Calculated properties

Q: What does r2SCAN meta-GGA give for tetragonal Sc₂Ni₂Tl (P4/mbm)?
A: The shear modulus is 46 GPa and the Young's modulus is 120 GPa.

Task: estimate the r2SCAN meta-GGA result for cubic Mo₁₂NiSi₃ (Fm-3).
Answer: shear modulus 139 GPa and Young's modulus 354 GPa